Computed values

compound	symmetry	method	result
Sr3Ag8Zn3	C2/m	r2SCAN	product of resistivity and electron mean free path along the least favourable axis 23.7 ×10⁻¹⁶ Ω m²
Y3Ir2AuIn3	P-62m	r2SCAN	product of resistivity and electron mean free path along the least favourable axis 19.6 ×10⁻¹⁶ Ω m²
Sc2RuZn4	P4/nmm	r2SCAN	product of resistivity and electron mean free path along the least favourable axis 66.6 ×10⁻¹⁶ Ω m²
intermetallic SrZn<sub>2</sub>Bi<sub>2</sub>	I4/mmm	r2SCAN+rVV10	product of resistivity and electron mean free path along the least favourable axis 152 ×10⁻¹⁶ Ω m²
intermetallic V<sub>12</sub>CrAl<sub>3</sub>	Pmmm	r2SCAN	product of resistivity and electron mean free path along the least favourable axis 25.2 ×10⁻¹⁶ Ω m²; degree of transport spin polarisation -28 %
intermetallic ZrRhGa<sub>2</sub>	Cmcm	r2SCAN	product of resistivity and electron mean free path along the least favourable axis 23.9 ×10⁻¹⁶ Ω m²
copper zinc germanide Cu<sub>5</sub>ZnGe	C2/c	r2SCAN	product of resistivity and electron mean free path along the least favourable axis 12.6 ×10⁻¹⁶ Ω m²
Y<sub>2</sub>Ta<sub>2</sub>GeSi	P4mm	r2SCAN	product of resistivity and electron mean free path along the least favourable axis 61.4 ×10⁻¹⁶ Ω m²; degree of transport spin polarisation 27 %
nickel cobalt telluride NiCo<sub>3</sub>Te<sub>8</sub>	R-3m	r2SCAN+rVV10	product of resistivity and electron mean free path along the least favourable axis 63.7 ×10⁻¹⁶ Ω m²
scandium rhodium aluminum boride Sc<sub>2</sub>Rh<sub>5</sub>AlB<sub>2</sub>	P4/mbm	r2SCAN	product of resistivity and electron mean free path along the least favourable axis 40.9 ×10⁻¹⁶ Ω m²
thallium lead cerium telluride Tl<sub>3</sub>Pb<sub>2</sub>CeTe<sub>6</sub>	C2/m	r2SCAN+rVV10	product of resistivity and electron mean free path along the least favourable axis 71.8 ×10⁻¹⁶ Ω m²
yttrium palladium silicide Y<sub>2</sub>PdSi<sub>3</sub>	Imm2	r2SCAN	product of resistivity and electron mean free path along the least favourable axis 22.4 ×10⁻¹⁶ Ω m²
intermetallic WMo	P4/nmm	r2SCAN	product of resistivity and electron mean free path along the least favourable axis 8.74 ×10⁻¹⁶ Ω m²
intermetallic Hf<sub>2</sub>PdAl<sub>8</sub>	P4/mmm	r2SCAN	product of resistivity and electron mean free path along the least favourable axis 25.4 ×10⁻¹⁶ Ω m²
intermetallic La<sub>3</sub>Pd<sub>2</sub>CuIn<sub>3</sub>	P-62m	r2SCAN	product of resistivity and electron mean free path along the least favourable axis 32.7 ×10⁻¹⁶ Ω m²
Zr6MoAg	I4/mmm	r2SCAN	product of resistivity and electron mean free path along the least favourable axis 16.1 ×10⁻¹⁶ Ω m²
intermetallic Mg<sub>3</sub>Rh<sub>3</sub>Sn	R-3m	r2SCAN	product of resistivity and electron mean free path along the least favourable axis 38.8 ×10⁻¹⁶ Ω m²
Pt2GaSb	P-6m2	r2SCAN	product of resistivity and electron mean free path along the least favourable axis 17.2 ×10⁻¹⁶ Ω m²
intermetallic Rh<sub>2</sub>IrZn	Cm	r2SCAN	product of resistivity and electron mean free path along the least favourable axis 15.6 ×10⁻¹⁶ Ω m²
D022 NbPd3	I4/mmm	r2SCAN	product of resistivity and electron mean free path along the least favourable axis 19.6 ×10⁻¹⁶ Ω m²
indium antimonide InSb<sub>3</sub>	Cmcm	r2SCAN+rVV10	product of resistivity and electron mean free path along the least favourable axis 29.8 ×10⁻¹⁶ Ω m²
intermetallic Zr<sub>3</sub>Rh<sub>2</sub>PtZn<sub>3</sub>	P-62m	r2SCAN	product of resistivity and electron mean free path along the least favourable axis 21.2 ×10⁻¹⁶ Ω m²
intermetallic CeZn<sub>2</sub>	Imma	r2SCAN	product of resistivity and electron mean free path along the least favourable axis 20.0 ×10⁻¹⁶ Ω m²
Sc2Mn17C2	C2/m	r2SCAN	product of resistivity and electron mean free path along the least favourable axis 45.7 ×10⁻¹⁶ Ω m²; degree of transport spin polarisation -6 %